Simulation summary

formula	space group	system	functional	remark	result
Σ19 (116)[1-10] symmetric tilt grain boundary in rock-salt MgO	-	-	DFT-PBEsol	not checked against measurements	work of separation 1.08 J m⁻²
4H-SiC	-	ruthenium on the silicon site, 4H, Si h-site, charge state 0, defect density 1e20 cm-3, 300 K, BTE-RTA	HSE06 (partly with r2SCAN force constants) + T-matrix and Boltzmann transport	the same calculation in r2SCAN missed its lab check; from a small supercell, whose images affect the defect strongly	frequency up to which the spectral thermal conductivity integrates to 50% of κ_lat 2.6 THz; phonon mean free path Λ corresponding to a normalized cumulative thermal conductivity of 50% 1300 nm
CHCHCHCCH adsorbed on Si-terminated CoSi2(111)	-	-	optB88-vdW//rev-vdW-DF2	the same calculation in rev-vdW-DF2 missed its lab check	ΔE_form (ref. CH4(g) and H2(g)) 5.46 eV
Mo	Im-3m	strained along the (111) plane normal, no lateral cell relaxation	DFT (r2SCAN)	past the first instability in r2SCAN	deformation energy ΔE at 15% strain in tension 311.7 meV atom⁻¹; deformation energy ΔE at 18% strain in tension 418.9 meV atom⁻¹; deformation energy ΔE at 21% strain in tension 534.2 meV atom⁻¹; deformation energy ΔE at 24% strain in tension 656.5 meV atom⁻¹; deformation energy ΔE at 27% strain in tension 784.2 meV atom⁻¹; deformation energy ΔE at 30% strain in tension 915.7 meV atom⁻¹
otherwise hydrogen-saturated 2×1 silicon (001) surface	-	band of the rock of SiH2 bonded to Cl and Ge (one mode per cell) at the reacting site after the step SiH2Cl2(g) → SiH2Cl* + Cl* (at neighbouring atoms of two dimers in one row (bare Ge and bare Ge)), cell area 2.4 nm²	rev-vdW-DF2	the product may have lower forms	harmonic normal-mode frequency 452 cm-1
surface reaction between Al(CH3)3F* and RuF4* giving Al(CH3)2F* and Ru(CH3)F4* on ruthenium (0001)	-	-	r2SCAN+rVV10//rev-vdW-DF2	the same calculation in rev-vdW-DF2 missed its lab check; a bond is so stretched that an adsorbate may be little more than its pieces; a pose with a barely broken bond is lower; the path may not begin at the reactant's pose; only an estimate, as no saddle converged; a reactant or product has no intact minimum; further bonds break past the saddle	reaction barrier referenced to the separately adsorbed reactants 1.47 eV
non-crystalline Al2O3 with 7.2 F atoms per square nanometre	-	top Al atom (originally bonded to 2 O and 2 F) carrying 1 C2H5 (the surface has 1 F fewer), 1.11 nm² surface cell	r2SCAN+rVV10	one patch of a glass that a learned potential made; the surface is metastable, as it has a lower form	Bader atomic charge of Al 2.51 e; net Bader charge of all ligands -0.73 e; outward displacement Δz of the aluminum atom 0.05 angstrom; bond length from the Al atom to its nearest bonded surface atom 1.79 angstrom; number of remaining Al–surface bonds 3
CCHC adsorbed on Rh(111)	-	-	rev-vdW-DF2	-	net charge of the adsorbed species by Bader analysis -0.60 e; adsorption-induced work function shift Δφ for a surface area of 1.01 nm² per adsorbate -0.22 eV; highest-frequency harmonic mode of the adsorbate 3041 cm-1